Formula  Space group  Functional  Enthalpy of formation [eV per atom]
orthorhombic Ba2CdBi2  Cmc2_1, no. 36  HSE06  -0.93